When a Si dangling bond bonded to two C atoms and one N atom near the interface between nitrided SiO2 and 4H-SiC(11-20) (0.6 Å into the 4H-SiC from interface 2, total charge 0, reaction: Si-H + HF → Si-F + H2) is calculated with hybrid DFT (HSE06) (remark: one path at one site in one model; not checked against measurements), the IS energy vs. isolated neutral passivated site + HF(g) is 0.73 eV, the energy at the top of the reaction barrier, taking the isolated uncharged passivated site plus HF in vacuum as zero is 2.12 eV, the EFS relative to isolated neutral passivated site + HF(g) is 0.12 eV and the reaction energy referenced to isolated reactants, with the products fully separated is -1.15 eV.